First-principles data

Y5GaSi2 [I4/mcm] by DFT-r2SCAN => interstitial electron count per f.u. 0.07
Pt5Pd2La5 [C2/m] by DFT-r2SCAN => λ at the reflectance dip 450 nm, dip reflectance 43 %
ZnSr2SbO6 [P21/c] by DFT-r2SCAN => saturation magnetic polarisation Js 0.092 T, spin polarisation at the Fermi level -93 %
Ti4CoAg [P4/mmm] by DFT-r2SCAN => volume 16 A^3/atom
Rb3ClF2 [Immm] by r2SCAN+rVV10 => conduction-band effective mass 0.49 m_e
Al2Rh5Si [Pbam] by DFT-r2SCAN (remark: metallic, and in good metals electrons carry most of the heat) => B/G 2.09, longitudinal wave velocity 6.39 km/s, transverse sound velocity 3.45 km/s, average speed of sound 3.85 km/s, θ_Debye 485 K, minimum lattice thermal conductivity κ_min 1.3 W m-1 K-1
OsZnYb2O6 [C2/m] by DFT-r2SCAN => density of states at the Fermi level 0.97 per eV per atom
ordered Mg0.5Hg0.5Se [P3m1] by DFT-HSE06 => calculated Eg (direct) 1.11 eV, calculated band gap including spin-orbit coupling 0.98 eV, calculated min. direct gap (incl. SOC) 0.98 eV